With r2SCAN+rVV10, we obtain for GaBNP (C2/m) a calculated smallest direct gap of 2.050 eV.

Calculations on MoPt2Se5Te (Cm) (+1.5% strain along the [010] axis, no transverse cell relaxation) with PBE0 yield a calculated smallest direct gap of 1.045 eV.

With HSE06, we obtain for β-SnS (Cmcm) a calculated smallest direct gap of 1.223 eV. As measured, SnS (orthorhombic, Pnma) has a smallest direct gap of 1.3 eV.

Calculations on Pb4MgSeTe4 (I4/mmm) (constrained to the Pb4CdSeTe4 lattice) with r2SCAN yield a calculated smallest direct gap of 1.304 eV.

With r2SCAN, we obtain for tetragonal beta-Bi2O3 (ε_biax = -0.5% in the (001) plane) a calculated smallest direct gap of 2.016 eV. Measurements on unstrained Bi2O3 (β, tetragonal, P-421c) find a band gap of 2.58 eV.

Calculations on Li2CuSbS4 (Pc) with HSE06 yield a calculated smallest direct gap of 2.153 eV and a 50th-percentile optical transition energy of 6.664 eV.

With HSE06+D3(BJ), we obtain for InGaSeTe (R3m) a calculated smallest direct gap of 0.625 eV and a directionally averaged hole effective mass (harmonic mean) of 0.177 m_e.

With EV93, we obtain for MgScAlHfO6 (R3) a calculated smallest direct gap of 4.919 eV.